Simulation summary

According to r2SCAN+U+rVV10 shifted to the HSE06 gap, NaCd₂MnBr₈ (P2/m, monoclinic) has a calculated absorption onset energy minus bandgap of 0.12 eV, an optical absorption edge at 10 μm⁻¹ (direct transitions only) of 1.72 eV, a 589 nm absorption coefficient due to k-conserving transitions of 8.4 per μm and an ideal solar cell efficiency for a 0.5 μm thick absorber with direct absorption only of 29.8 %.
At the r2SCAN+U shifted to the HSE06 gap level, Li₃CoMnO₆ (C2, monoclinic) shows a calculated absorption onset energy minus bandgap of 0.05 eV, an optical absorption edge at 10 μm⁻¹ (direct transitions only) of 2.04 eV, a 589 nm absorption coefficient due to k-conserving transitions of 12 per μm and an ideal solar cell efficiency for a 0.5 μm thick absorber with direct absorption only of 25.9 %.